Simulation summary

* single gas-phase pair of neutral Be and N atoms, lowest electronic state found, relative to the separate atoms: scalar-relativistic PBE0 (remark: not checked against measurements) interaction energy (0.05 Å apart) 5947.1 eV, interaction energy (0.07 Å apart) 3829.4 eV, interaction energy (0.1 Å apart) 2328.1 eV, interaction energy (0.125 Å apart) 1666.1 eV, interaction energy (0.15 Å apart) 1242.4 eV, interaction energy (0.2 Å apart) 741.7 eV
* single gas-phase pair of neutral V and I atoms, lowest electronic state found, relative to the separate atoms: scalar-relativistic PBE0 (remark: not checked against measurements) interaction energy (1.3 Å apart) 51.62 eV, interaction energy (1.4 Å apart) 34.52 eV, interaction energy (1.5 Å apart) 22.69 eV, interaction energy (1.6 Å apart) 14.41 eV, interaction energy (1.8 Å apart) 4.584 eV, interaction energy (2 Å apart) -0.137 eV
* an isolated pair of neutral Sr and Ir atoms, lowest electronic state found, relative to the separate atoms: scalar-relativistic r2SCAN (remark: not checked against measurements; lacks spin-orbit coupling, which matters here) interaction energy (1.8 Å apart) 1.119 eV, interaction energy (2 Å apart) -1.593 eV, interaction energy (2.2 Å apart) -2.751 eV
* single gas-phase pair of neutral V and As atoms, lowest electronic state found, relative to the separate atoms: scalar-relativistic LDA (remark: not checked against measurements) interaction energy (2 Å apart) -3.593 eV
* single gas-phase pair of neutral I and W atoms, lowest electronic state found, relative to the separate atoms: scalar-relativistic ωB97M-V (remark: not checked against measurements) interaction energy (0.9 Å apart) 484.8 eV, interaction energy (1 Å apart) 311.1 eV, interaction energy (1.1 Å apart) 203.2 eV
* single gas-phase pair of neutral Kr and In atoms, lowest electronic state found, relative to the separate atoms: scalar-relativistic ωB97M-V (remark: not checked against measurements) interaction energy (0.7 Å apart) 888.8 eV, interaction energy (0.8 Å apart) 544.8 eV, interaction energy (0.9 Å apart) 335.3 eV, interaction energy (1 Å apart) 212.0 eV, interaction energy (1.1 Å apart) 138.6 eV, interaction energy (1.2 Å apart) 93.22 eV
* an isolated pair of neutral Kr and Ba atoms, lowest electronic state found, relative to the separate atoms: scalar-relativistic ωB97M-V (remark: not checked against measurements) interaction energy (1.4 Å apart) 67.57 eV, interaction energy (1.5 Å apart) 49.37 eV, interaction energy (1.6 Å apart) 35.62 eV, interaction energy (1.8 Å apart) 18.77 eV, interaction energy (2 Å apart) 9.949 eV, interaction energy (2.2 Å apart) 5.237 eV
* single gas-phase pair of neutral Ca and Lu atoms, lowest electronic state found, relative to the separate atoms: scalar-relativistic LDA (remark: not checked against measurements) interaction energy (0.7 Å apart) 583.8 eV, interaction energy (0.8 Å apart) 349.5 eV, interaction energy (0.9 Å apart) 213.9 eV, interaction energy (1 Å apart) 135.2 eV, interaction energy (1.1 Å apart) 87.46 eV, interaction energy (1.2 Å apart) 57.84 eV
* an isolated pair of neutral Cd and La atoms, lowest electronic state found, relative to the separate atoms: scalar-relativistic LDA (remark: not checked against measurements) interaction energy (2.4 Å apart) 0.463 eV, interaction energy (2.6 Å apart) -0.312 eV, interaction energy (2.8 Å apart) -0.615 eV, interaction energy (3 Å apart) -0.669 eV
* single gas-phase pair of neutral F and Pb atoms, lowest electronic state found, relative to the separate atoms: scalar-relativistic CCSD(T) (remark: not checked against measurements; lacks spin-orbit coupling, which matters here) interaction energy (0.9 Å apart) 143.8 eV, interaction energy (1 Å apart) 90.30 eV, interaction energy (1.1 Å apart) 55.91 eV, interaction energy (1.2 Å apart) 32.76 eV, interaction energy (1.3 Å apart) 18.01 eV, interaction energy (1.4 Å apart) 8.733 eV
* single gas-phase pair of neutral Cd and Hg atoms, lowest electronic state found, relative to the separate atoms: scalar-relativistic PBE0 (remark: not checked against measurements) interaction energy (0.4 Å apart) 8438.8 eV, interaction energy (0.45 Å apart) 5887.9 eV, interaction energy (0.5 Å apart) 4246.0 eV, interaction energy (0.6 Å apart) 2369.0 eV, interaction energy (0.7 Å apart) 1369.5 eV, interaction energy (0.8 Å apart) 813.3 eV
* an isolated pair of neutral Te and Ir atoms, lowest electronic state found, relative to the separate atoms: scalar-relativistic Hartree-Fock (remark: not checked against measurements; lacks spin-orbit coupling, which matters here) interaction energy (1.2 Å apart) 137.8 eV, interaction energy (1.3 Å apart) 89.76 eV, interaction energy (1.4 Å apart) 58.56 eV, interaction energy (1.5 Å apart) 37.61 eV, interaction energy (1.6 Å apart) 23.86 eV, interaction energy (1.8 Å apart) 8.600 eV
* an isolated pair of neutral Na and Si atoms, lowest electronic state found, relative to the separate atoms: scalar-relativistic r2SCAN (remark: not checked against measurements) interaction energy (0.8 Å apart) 94.65 eV, interaction energy (0.9 Å apart) 58.64 eV, interaction energy (1 Å apart) 38.01 eV, interaction energy (1.1 Å apart) 25.74 eV, interaction energy (1.2 Å apart) 18.10 eV, interaction energy (1.3 Å apart) 13.07 eV
* single gas-phase pair of neutral Li and Ar atoms, lowest electronic state found, relative to the separate atoms: scalar-relativistic Hartree-Fock (remark: not checked against measurements) interaction energy (0.6 Å apart) 112.3 eV, interaction energy (0.7 Å apart) 75.30 eV, interaction energy (0.8 Å apart) 53.36 eV, interaction energy (0.9 Å apart) 38.20 eV, interaction energy (1 Å apart) 26.90 eV, interaction energy (1.1 Å apart) 18.57 eV
* single gas-phase pair of neutral In and Pb atoms, lowest electronic state found, relative to the separate atoms: scalar-relativistic ωB97M-V (remark: not checked against measurements) interaction energy (0.9 Å apart) 545.5 eV, interaction energy (1 Å apart) 349.0 eV, interaction energy (1.1 Å apart) 225.5 eV
* an isolated pair of neutral B and Nb atoms, lowest electronic state found, relative to the separate atoms: scalar-relativistic LDA (remark: not checked against measurements) interaction energy (1.5 Å apart) -2.195 eV, interaction energy (1.6 Å apart) -3.304 eV
* single gas-phase pair of neutral Br and Tc atoms, lowest electronic state found, relative to the separate atoms: scalar-relativistic r2SCAN (remark: not checked against measurements) interaction energy (0.7 Å apart) 715.8 eV, interaction energy (0.8 Å apart) 445.4 eV, interaction energy (0.9 Å apart) 283.4 eV
* an isolated pair of neutral K and Ti atoms, lowest electronic state found, relative to the separate atoms: scalar-relativistic LDA (remark: not checked against measurements) interaction energy (1.8 Å apart) 2.423 eV, interaction energy (2 Å apart) 0.690 eV, interaction energy (2.2 Å apart) -0.059 eV, interaction energy (2.4 Å apart) -0.487 eV, interaction energy (2.6 Å apart) -0.783 eV, interaction energy (2.8 Å apart) -0.967 eV
* single gas-phase pair of neutral S and Pt atoms, lowest electronic state found, relative to the separate atoms: scalar-relativistic CCSD(T) (remark: not checked against measurements; lacks spin-orbit coupling, which matters here) interaction energy (1 Å apart) 128.1 eV, interaction energy (1.1 Å apart) 77.35 eV, interaction energy (1.2 Å apart) 46.32 eV, interaction energy (1.3 Å apart) 26.92 eV, interaction energy (1.4 Å apart) 14.58 eV, interaction energy (1.5 Å apart) 6.725 eV
* single gas-phase pair of neutral Se and Sn atoms, lowest electronic state found, relative to the separate atoms: scalar-relativistic MP2 (remark: not checked against measurements) interaction energy (0.35 Å apart) 6899.4 eV, interaction energy (0.4 Å apart) 4886.9 eV, interaction energy (0.8 Å apart) 512.2 eV, interaction energy (0.9 Å apart) 311.1 eV, interaction energy (1 Å apart) 191.6 eV, interaction energy (1.1 Å apart) 120.7 eV
* single gas-phase pair of neutral O and Mn atoms, lowest electronic state found, relative to the separate atoms: scalar-relativistic r2SCAN (remark: not checked against measurements) interaction energy (0.125 Å apart) 9824.9 eV, interaction energy (0.15 Å apart) 7140.5 eV, interaction energy (0.2 Å apart) 4076.5 eV, interaction energy (0.25 Å apart) 2518.3 eV, interaction energy (0.3 Å apart) 1664.7 eV, interaction energy (0.35 Å apart) 1160.7 eV
* single gas-phase pair of neutral Ag and Sb atoms, lowest electronic state found, relative to the separate atoms: scalar-relativistic MP2 (remark: not checked against measurements) interaction energy (2.2 Å apart) -0.765 eV, interaction energy (2.4 Å apart) -1.414 eV
* single gas-phase pair of neutral Ne and Sr atoms, lowest electronic state found, relative to the separate atoms: scalar-relativistic ωB97M-V (remark: not checked against measurements) interaction energy (0.2 Å apart) 7319.6 eV, interaction energy (0.25 Å apart) 4611.0 eV, interaction energy (0.3 Å apart) 3024.0 eV, interaction energy (0.35 Å apart) 2060.5 eV, interaction energy (0.4 Å apart) 1457.8 eV, interaction energy (0.45 Å apart) 1067.6 eV
* single gas-phase pair of neutral Na and Ge atoms, lowest electronic state found, relative to the separate atoms: scalar-relativistic MP2 (remark: not checked against measurements) interaction energy (1.6 Å apart) 5.727 eV, interaction energy (1.8 Å apart) 2.339 eV, interaction energy (2 Å apart) 0.406 eV, interaction energy (2.2 Å apart) -0.634 eV, interaction energy (2.4 Å apart) -1.135 eV
* single gas-phase pair of neutral Cl and Os atoms, lowest electronic state found, relative to the separate atoms: scalar-relativistic Hartree-Fock (remark: not checked against measurements) interaction energy (0.3 Å apart) 7526.4 eV, interaction energy (0.35 Å apart) 5041.6 eV, interaction energy (0.4 Å apart) 3488.4 eV, interaction energy (0.45 Å apart) 2458.7 eV, interaction energy (0.5 Å apart) 1768.6 eV, interaction energy (0.6 Å apart) 979.2 eV
* single gas-phase pair of neutral As and Ir atoms, lowest electronic state found, relative to the separate atoms: scalar-relativistic MP2 (remark: not checked against measurements) interaction energy (0.5 Å apart) 3016.8 eV, interaction energy (0.6 Å apart) 1573.9 eV, interaction energy (0.7 Å apart) 874.8 eV, interaction energy (0.8 Å apart) 517.6 eV, interaction energy (0.9 Å apart) 317.9 eV
* single gas-phase pair of neutral F and Ar atoms, lowest electronic state found, relative to the separate atoms: scalar-relativistic LDA (remark: not checked against measurements) interaction energy (0.8 Å apart) 79.91 eV, interaction energy (0.9 Å apart) 46.66 eV, interaction energy (1 Å apart) 28.05 eV, interaction energy (1.1 Å apart) 17.44 eV, interaction energy (1.2 Å apart) 11.17 eV, interaction energy (1.3 Å apart) 7.201 eV
* single gas-phase pair of neutral Si and Te atoms, lowest electronic state found, relative to the separate atoms: scalar-relativistic r2SCAN (remark: not checked against measurements) interaction energy (0.6 Å apart) 806.9 eV, interaction energy (0.7 Å apart) 493.0 eV, interaction energy (0.8 Å apart) 301.2 eV, interaction energy (0.9 Å apart) 189.2 eV, interaction energy (1 Å apart) 123.2 eV, interaction energy (1.1 Å apart) 82.34 eV
* single gas-phase pair of neutral Mn and W atoms, lowest electronic state found, relative to the separate atoms: scalar-relativistic r2SCAN (remark: not checked against measurements; lacks spin-orbit coupling, which matters here) interaction energy (1.6 Å apart) 1.871 eV, interaction energy (1.8 Å apart) -0.597 eV, interaction energy (2 Å apart) -1.348 eV
* single gas-phase pair of neutral He and I atoms, lowest electronic state found, relative to the separate atoms: scalar-relativistic r2SCAN (remark: not checked against measurements) interaction energy (1.4 Å apart) 6.416 eV, interaction energy (1.5 Å apart) 4.641 eV, interaction energy (1.6 Å apart) 3.371 eV, interaction energy (1.8 Å apart) 1.781 eV, interaction energy (2 Å apart) 0.932 eV, interaction energy (2.2 Å apart) 0.479 eV
* single gas-phase pair of neutral Rb and Ba atoms, lowest electronic state found, relative to the separate atoms: scalar-relativistic Hartree-Fock (remark: not checked against measurements) interaction energy (0.8 Å apart) 626.6 eV, interaction energy (0.9 Å apart) 408.0 eV, interaction energy (1 Å apart) 279.3 eV, interaction energy (1.1 Å apart) 197.4 eV, interaction energy (1.2 Å apart) 141.6 eV, interaction energy (1.3 Å apart) 102.6 eV
* an isolated pair of neutral Cr and Pd atoms, lowest electronic state found, relative to the separate atoms: scalar-relativistic LDA (remark: not checked against measurements) interaction energy (0.25 Å apart) 11200.4 eV, interaction energy (0.3 Å apart) 7247.9 eV, interaction energy (0.35 Å apart) 4861.9 eV, interaction energy (0.4 Å apart) 3389.9 eV, interaction energy (0.45 Å apart) 2429.3 eV, interaction energy (0.5 Å apart) 1787.9 eV